Mg4TeSe2S in P-4m2; strained cells' levels (r2SCAN, without spin-orbit coupling); holes' deformation potential: 4.0 eV
HP3-silicon disulfide; Boltzmann equation in r2SCAN; ratio of the best direction's lattice thermal conductivity to the worst's at 300 K by the Boltzmann equation in r2SCAN: 1.23; lattice thermal conductivity in its worst direction at 300 K by the Boltzmann equation in r2SCAN: 13.50 W/(m K); mean width of the phonons, as a share of their frequency, in r2SCAN at 300 K: 0.5 %; mean lattice thermal conductivity at 300 K by the Boltzmann equation in r2SCAN: 14.52 W/(m K)